DFT results

Compound	Space group	System	Functional	Remark	Result
tungsten aluminum oxide (WAlO₄)	#12	vanadium substituting for aluminum, 1 in 8	r²SCAN	-	total magnetic moment per cell 2 μ_B; largest local magnetic moment (spin contribution) 1.582 μ_B
Mg4AlTaO8	F-43m	W substituting for Ta, 1 in 4	GGA-PBEsol	-	total magnetic moment per cell 1 μ_B; largest local magnetic moment (spin contribution) 0.448 μ_B
HfMnO4	P2/c	F substituting for O (next to 2 Hf and 1 Mn), 1 in 16	HLE16	not the ground state	total magnetic moment per cell 13 μ_B; largest local magnetic moment (spin contribution) 4.049 μ_B
scandium aluminum nitride (ScAl₂N₃)	#8	neutral fluorine at an interstitial site (Fᵢ), 36-atom cell	GGA-PBEsol	-	total magnetic moment per cell 0.999 μ_B; largest local magnetic moment (spin contribution) 0.097 μ_B
AlSeI	C2/m	S substituting for I, 1 in 12	HISS	doubtful	total magnetic moment per cell 1 μ_B
yttrium copper oxide (YCuO₃)	#62	barium substituting for yttrium (Ba_Y), 1 in 8	GGA-PBEsol	-	total magnetic moment per cell 0.978 μ_B; largest local magnetic moment (spin contribution) 0.110 μ_B
manganese hafnium tungsten oxide (Mn₂HfWO₈)	#65	fluorine substituting for oxygen (F_O) (next to 2 Mn and 1 W), 1 in 16	r²SCAN	not the ground state	total magnetic moment per cell 17 μ_B; largest local magnetic moment (spin contribution) 4.181 μ_B
ordered Cd₀.₅Zn₀.₅Te	#115	manganese substituting for zinc (Mn_Zn), 1 in 8	r²SCAN	-	total magnetic moment per cell 5 μ_B; largest local magnetic moment (spin contribution) 4.509 μ_B
BeCu2SiS4	I-42m	Co substituting for Cu, 1 in 10	r²SCAN+rVV10	-	total magnetic moment per cell 2 μ_B; largest local magnetic moment (spin contribution) 1.727 μ_B
MnNaSi₂O₆	#15	platinum substituting for manganese (Pt_Mn), 1 in 4	r²SCAN	-	total magnetic moment per cell 13 μ_B; largest local magnetic moment (spin contribution) 4.090 μ_B
orthorhombic CaGe₂O₅	-	copper substituting for germanium (Cu_Ge) (5-fold site), 1 in 8	r²SCAN	-	total magnetic moment per cell 1 μ_B; largest local magnetic moment (spin contribution) 0.509 μ_B
cesium sodium lead fluoride (CsNaPbF₆)	#149	neutral fluorine self-interstitial (Fᵢ), 27-atom cell	GGA-PBEsol	-	total magnetic moment per cell 1 μ_B; largest local magnetic moment (spin contribution) 0.479 μ_B
CdSbO₃	#146	neutral cadmium-site vacancy (V_Cd) (site 2 of 2), 30-atom cell	r²SCAN	doubtful	total magnetic moment per cell 0.250 μ_B; largest local magnetic moment (spin contribution) 0.040 μ_B
strontium dialuminate (SrAl₄O₇)	#15	rubidium substituting for strontium (Rb_Sr), 1 in 4	r²SCAN+D3(BJ)	-	total magnetic moment per cell 1 μ_B; largest local magnetic moment (spin contribution) 0.513 μ_B
cubic potassium bismuthate	#201	neutral potassium-site vacancy (V_K) (3-fold site), 60-atom cell	HISS	-	total magnetic moment per cell 1 μ_B; largest local magnetic moment (spin contribution) 0.124 μ_B
In3Se4	R-3m	Mo substituting for In (6-fold site), 1 in 12	r²SCAN	doubtful	total magnetic moment per cell 2.93 μ_B
Ca₄PAsBr₂	#10	selenium substituting for bromine (Se_Br) (site 2 of 2), 1 in 8	vdW-DF	doubtful	total magnetic moment per cell 0.000 μ_B; largest local magnetic moment (spin contribution) 0.000 μ_B
ordered Rb₀.₅K₁.₅CuAs	#6	zinc substituting for copper (Zn_Cu), 1 in 8	LDA	doubtful	total magnetic moment per cell 0.000 μ_B; largest local magnetic moment (spin contribution) 0.000 μ_B
ordered Mg₀.₅Zn₀.₅O	#26	neutral magnesium-site vacancy (V_Mg), 32-atom cell	GGA-PBEsol	-	total magnetic moment per cell 2 μ_B; largest local magnetic moment (spin contribution) 0.270 μ_B
rhombohedral molybdenum disulfide	-	rhodium substituting for molybdenum (Rh_Mo), 14.3% Rh	LDA	doubtful	total magnetic moment per cell 0.000 μ_B; largest local magnetic moment (spin contribution) 0.000 μ_B
cesium hafnium bromide (CsHf₂Br₉)	#13	selenium substituting for bromine (Se_Br) (site 2 of 5), 1 in 36	r²SCAN	-	total magnetic moment per cell 1 μ_B; largest local magnetic moment (spin contribution) 0.589 μ_B
ordered Mg₀.₈₇₅Zn₀.₁₂₅O	#8	neutral magnesium-site vacancy (V_Mg) (site 6 of 7), 32-atom cell	HLE17	-	total magnetic moment per cell 1.998 μ_B; largest local magnetic moment (spin contribution) 0.564 μ_B
tristrontium dibismuthide (Sr₃Bi₂)	#148	tellurium substituting for bismuth (Te_Bi), 16.7% Te	GGA-PBEsol	doubtful: two programs disagree under PBEsol	total magnetic moment per cell 0.971 μ_B
vanadium monoselenide (VSe)	#63	sodium substituting for vanadium (Na_V), 1 in 16	r²SCAN	doubtful: the moment doesn't fit the electron count, so bands are partly filled on this k-mesh	total magnetic moment per cell 2.755 μ_B; largest local magnetic moment (spin contribution) 2.513 μ_B